DFT results

| crystal | symmetry | method | result |
|---|---|---|---|
| Tl₂HgSnTe₄ | I-42m | the study of doping limits (r2SCAN+rVV10, against HSE06's band edges) | n-type doping limit below the conduction-band bottom -0.17 eV |
| Ba2In2O5 | Ima2 | the study of doping limits (r2SCAN, against HSE06's band edges) | n-type doping limit below the conduction-band bottom -0.32 eV; p-type doping limit above the valence-band top 0.23 eV |
| orthorhombic BiSbSe₃ | - | the study of doping limits (r2SCAN+rVV10, against HSE06's band edges) | n-type doping limit below the conduction-band bottom 0.07 eV; p-type doping limit above the valence-band top 0.21 eV |
| K₃Tb(PO₄)₂ | P2₁/m | the study of doping limits (r2SCAN, against HSE06's band edges) | n-type doping limit below the conduction-band bottom 2.00 eV; p-type doping limit above the valence-band top 0.92 eV |